Calculated properties

1. VHfTaC3 (P3m1), neutral Ta-on-V antisite (site 2 of 2), 48-atom cell, from the pure elements: GGA-PBEsol defect formation enthalpy ΔH<sub>f</sub> -0.6 eV
2. InCr<sub>4</sub>CoSe<sub>8</sub> (F-43m, cubic), neutral Co<sub>Se</sub> (next to 1 Co and 3 Cr), 28-atom supercell, elemental reference states: SevenNet-0 (machine-learned potential) defect formation enthalpy ΔH<sub>f</sub> 4.1 eV
3. Nb4WC2N3 (P-6m2), neutral Nb-on-W antisite, 40-atom cell, from the pure elements: TM (remark: doubtful: it includes the strain energy of another functional's geometry) defect formation enthalpy ΔH<sub>f</sub> -2.1 eV
4. FeZn<sub>2</sub>Al<sub>6</sub> (P-62m, hexagonal), neutral Zn<sub>Al</sub> (13-fold site), 27-atom supercell, elemental reference states: LDA (remark: doubtful: it includes the strain energy of another functional's geometry) defect formation enthalpy ΔH<sub>f</sub> 0.3 eV
5. Cs<sub>2</sub>Hg<sub>3</sub>Ge<sub>2</sub>S<sub>8</sub> (P-1, triclinic), neutral H<sub>i</sub>, 30-atom supercell, elemental reference states: HSE06 (remark: doubtful: it includes the strain energy of another functional's geometry) defect formation enthalpy ΔH<sub>f</sub> 1.9 eV
6. W<sub>2</sub>MoS<sub>5</sub>Te (P3m1, trigonal), neutral V<sub>Mo</sub>, 36-atom supercell, elemental reference states: MACE-MPA-0+D3(BJ) (machine-learned potential) defect formation enthalpy ΔH<sub>f</sub> 5.6 eV
7. Sc<sub>4</sub>BBrCl<sub>4</sub> (C2/m, monoclinic), neutral V<sub>Cl</sub> (4-fold site), 30-atom supercell, elemental reference states: BEEF-vdW (remark: doubtful: it includes the strain energy of another functional's geometry) defect formation enthalpy ΔH<sub>f</sub> 4.3 eV
8. Nb<sub>3</sub>Mo<sub>13</sub> (Pm-3m, cubic), neutral V<sub>Mo</sub> (site 1 of 4), Mo-rich limit, 32-atom supercell: r2SCAN+D3(BJ) (remark: doubtful) defect formation enthalpy ΔH<sub>f</sub> 4.2 eV
9. NaAuO<sub>2</sub> (Cmcm, orthorhombic), neutral O<sub>i</sub>, 48-atom supercell, elemental reference states: r2SCAN+D3(BJ)-ATM defect formation enthalpy ΔH<sub>f</sub> 0.9 eV
10. CrNiN<sub>2</sub> (I-42d, tetragonal), neutral V<sub>N</sub>, 32-atom supercell, elemental reference states: r²SCAN (remark: doubtful: it includes the strain energy of another functional's geometry) defect formation enthalpy ΔH<sub>f</sub> 1.6 eV
11. Mg<sub>2</sub>VO<sub>3</sub> (C2/m, monoclinic), neutral Mg<sub>V</sub>, 48-atom supercell, elemental reference states: HSE06 (remark: doubtful: it includes the strain energy of another functional's geometry) defect formation enthalpy ΔH<sub>f</sub> 1.1 eV
12. ZrRhAs (F-43m), neutral As vacancy, 24-atom cell, from the pure elements: MACE-MPA-0 (machine-learned potential) defect formation enthalpy ΔH<sub>f</sub> 3.7 eV
13. In<sub>4</sub>Ga<sub>4</sub>P<sub>7</sub>As (P1, triclinic), neutral V<sub>In</sub> (site 1 of 4), 32-atom supercell, elemental reference states: optB88-vdW (remark: doubtful: it includes the strain energy of another functional's geometry) defect formation enthalpy ΔH<sub>f</sub> 2.8 eV
14. La<sub>2</sub>ZrRh<sub>4</sub>Sb<sub>3</sub> (P-4m2, tetragonal), neutral Zr<sub>Rh</sub> (site 3 of 3), 30-atom supercell, elemental reference states: r2SCAN+SOC (remark: doubtful: it includes the strain energy of another functional's geometry) defect formation enthalpy ΔH<sub>f</sub> 3.4 eV
15. GdBiO<sub>3</sub> (Cm, monoclinic), neutral V<sub>Gd</sub>, 30-atom supercell, elemental reference states: HSE06 (remark: doubtful: it includes the strain energy of another functional's geometry) defect formation enthalpy ΔH<sub>f</sub> 11.9 eV
16. IrCo<sub>14</sub>Ni (P4/mmm, tetragonal), neutral V<sub>Co</sub> (site 5 of 5), 32-atom supercell, elemental reference states: GAM (remark: doubtful: it includes the strain energy of another functional's geometry) defect formation enthalpy ΔH<sub>f</sub> 2.4 eV
17. LaH<sub>2</sub>Cl, neutral V<sub>La</sub> in a sheet, 72-atom supercell, elemental reference states: MACE-MPA-0 (machine-learned potential) defect formation enthalpy ΔH<sub>f</sub> 6.5 eV
18. Ca<sub>2</sub>MgPt<sub>7</sub>P<sub>3</sub> (I-4m2, tetragonal), neutral V<sub>P</sub> (4-fold site), 26-atom supercell, elemental reference states: HSE06 (remark: doubtful: it includes the strain energy of another functional's geometry) defect formation enthalpy ΔH<sub>f</sub> 2.9 eV
19. RbO8 (P4/mmm), neutral Rb interstitial, 36-atom cell, Rb-rich: PET-OMAD-S (machine-learned potential) (remark: doubtful: it includes the strain energy of another functional's geometry) defect formation enthalpy ΔH<sub>f</sub> -1.4 eV
20. NiAl<sub>8</sub> (I4/mmm, tetragonal), neutral Ni<sub>Al</sub> (next to 11 Al and 1 Ni), Ni-rich limit, 27-atom supercell: GGA-PBEsol defect formation enthalpy ΔH<sub>f</sub> -0.9 eV
21. Ca<sub>3</sub>Pt<sub>3</sub>Cu (Cmcm, orthorhombic), neutral V<sub>Ca</sub> (14-fold site), 42-atom supercell, elemental reference states: GAM (remark: doubtful: it includes the strain energy of another functional's geometry) defect formation enthalpy ΔH<sub>f</sub> 2.0 eV
22. LaScNi4 (F-43m), neutral La vacancy, 24-atom cell, from the pure elements: LDA (remark: doubtful: it includes the strain energy of another functional's geometry) defect formation enthalpy ΔH<sub>f</sub> 0.9 eV
23. Ga7AlN5As3 (Cm), neutral As vacancy (site 3 of 3), 32-atom cell, from the pure elements: MACE-MPA-0 (machine-learned potential) defect formation enthalpy ΔH<sub>f</sub> 0.0 eV
24. In4GaB2As7 (Imm2), neutral As vacancy (next to 4 In), 28-atom cell, from the pure elements: GGA-PBEsol defect formation enthalpy ΔH<sub>f</sub> 1.4 eV
25. Nb<sub>3</sub>AlC<sub>2</sub>N<sub>2</sub> (P3m1, trigonal), neutral N<sub>C</sub> (site 1 of 2), 32-atom supercell, elemental reference states: r²SCAN defect formation enthalpy ΔH<sub>f</sub> -1.9 eV
26. Rb<sub>2</sub>CaCdF<sub>6</sub> (Fm-3m, cubic), neutral V<sub>Cd</sub>, 40-atom supercell, elemental reference states: r²SCAN defect formation enthalpy ΔH<sub>f</sub> 9.6 eV
27. CrAs<sub>2</sub> (Pnn2, orthorhombic), neutral O<sub>i</sub>, As-rich limit, 36-atom supercell: GGA-PBEsol defect formation enthalpy ΔH<sub>f</sub> -0.7 eV
28. Pt2NiCu5 (Pbam), neutral Cu vacancy (site 2 of 3), 32-atom cell, from the pure elements: rVV10 (remark: doubtful: it includes the strain energy of another functional's geometry) defect formation enthalpy ΔH<sub>f</sub> 0.8 eV
29. Ba<sub>2</sub>Zr<sub>6</sub>O<sub>13</sub> (C2/m, monoclinic), neutral Ba<sub>Zr</sub> (site 2 of 3), 42-atom supercell, elemental reference states: r2SCAN+rVV10 defect formation enthalpy ΔH<sub>f</sub> -0.3 eV
30. Y<sub>2</sub>ScGaN<sub>4</sub> (C2/m, monoclinic), neutral Sc<sub>Ga</sub>, 32-atom supercell, elemental reference states: HSE06 (remark: doubtful: it includes the strain energy of another functional's geometry) defect formation enthalpy ΔH<sub>f</sub> -4.3 eV
31. ZrRuAu2 (P4/mmm), neutral Au-on-Ru antisite, 32-atom cell, from the pure elements: rMS-RPBEl (remark: doubtful: it includes the strain energy of another functional's geometry) defect formation enthalpy ΔH<sub>f</sub> 1.0 eV
32. Mg<sub>2</sub>Cd<sub>3</sub>HgS<sub>6</sub> (Cm, monoclinic), neutral Hg<sub>Mg</sub> (site 2 of 2), 36-atom supercell, elemental reference states: HSE06 defect formation enthalpy ΔH<sub>f</sub> 2.7 eV